First-principles data

Compound; Symmetry; Method; Result
Sr2CuZn3; Fmmm, #69; r2SCAN meta-GGA; "volume-normalised absorption cross-section of a small spherical particle in water over 400–700 nm 30 μm²/μm³; volume-normalised absorption cross-section of a small spherical particle in water over 700–1350 nm 7.1 μm²/μm³"
NiPtO4; I41md, #109; r2SCAN+U; "Bader volume averaged over Ni sites 7.7 Å3; Bader volume averaged over Pt sites 11.5 Å3; Bader volume averaged over O sites 10.5 Å3"
ordered ScHf0.5Zr0.5; R3m, #160; r2SCAN meta-GGA; "DOS at E_F with SOC 1.16 per eV per atom; cohesive energy E_c including the spin-orbit interaction 4.85 eV per atom"
AgScS2; P3m1, #156; r2SCAN meta-GGA; VB1–VB2 splitting 0.00 eV
CuCdPtO4; Imma, #74; r2SCAN meta-GGA; energy separation to the next valence band of the same spin 0.09 eV
Tl2HgSiF6; C2/m; r2SCAN meta-GGA; average electron effective mass 0.62 mₑ
calcium indate (CaIn2O4); Fd-3m, #227; r2SCAN shifted to the HSE06 gap; "refractive index n (λ → ∞) 1.88; high-frequency relative permittivity 3.54; refractive index at 589 nm 1.92; Abbe coefficient 31; E_onset (direct absorption, α = 1/μm) 4.34 eV; calculated absorption onset energy minus bandgap 0.77 eV"
BaFeRhO6; P312, #149; r2SCAN+U; energy separation to the next valence band of the same spin 0.12 eV